{"compound": "low-density amorphous InGaZnO4 (5.24 g/cm³)", "system": "Zn atom (bonded to 5 O; 3.23 Å from the defect) at an O vacancy holding one H (charge -1; as H on metal; the missing O was bonded to 2 Ga and 2 Zn; nearest metals Ga at 1.8 Å, Zn at 2.5 Å, Ga at 2.9 Å, In at 3.3 Å and Zn at 3.5 Å)", "method": "HSE06 on r2SCAN geometries", "remark": "such values missed their lab check; a learned potential made the glass; it may ionize in a larger cell; metals trap two of the electrons, and in HSE06 such forms are almost never as stable as charge +1; includes a lasting rearrangement of the glass", "⁶⁷Zn NQCC (C_Q) [MHz]": 13.8}